{"compound": "B4 zinc oxide", "system": "Cu–S defect pair (Cu_{Zn}–S_{O})", "method": "DFT-r2SCAN", "remark": "Cu_Zn–S_O(+4) may not be converged; Cu_Zn–S_O can rearrange into a lower defect", "trap level Et − Ev (+4/+2) [eV]": -0.72}
{"compound": "Ba3Sb2S7", "space_group": "C2/c", "system": "H in an interstitial position (H_{i})", "method": "r²SCAN+rVV10 with HSE06 band edges", "trap level Et − Ev (+1/-1) [eV]": 1.23, "trap depth Ec − Et (+1/-1) [eV]": 1.55}